Ga<sub>4</sub>Sb<sub>3</sub>Bi (space group P-4m2) by PBE0 (remark: doubtful: the k-mesh, or the interpolation on it, may be too coarse) → calculated smallest direct gap 0.878 eV
Y2GaInN4 (space group Cm) by HSE06 hybrid DFT → calculated smallest direct gap 1.851 eV
silver (Ag) (space group C2/m) by AM05 → density of states within about 0.2 eV of the Fermi level 0.274 states/eV per atom, mean Fermi velocity 13.85 10⁵ m/s
MgCdZn2S4 (space group P3m1), -0.75% uniaxial strain along [11-20] by PBE+D3(BJ) → mean electron effective mass 0.18 electron masses